DFT results

r2SCAN gives the (110) facet of intermetallic Pt<sub>3</sub>Au (P4/mmm, No. 123) (5.9 Å thick) a calculated band gap of 0.0 eV.
HSE06 gives the (11-20) facet of intermetallic LiYbPb (P-6m2, No. 187) (9.7 Å thick) a calculated band gap of 0.0 eV.
LDA predicts that a nanosheet of ordered Sn<sub>0.8</sub>Ge<sub>0.2</sub>Se<sub>2</sub> (C2/m, No. 12) (1L) has a CBM depth below vacuum of 5.6 eV.
LDA predicts that the point defect Zn<sub>Au</sub> (next to 7 In and 1 Sb) in gold indium antimonide Au<sub>3</sub>In<sub>4</sub>Sb<sub>2</sub> (P3m1, No. 156) (site fraction 1/12) (remark: doubtful: it includes the strain energy of another functional's geometry) has a ΔE<sub>sub</sub> of 0.8 eV.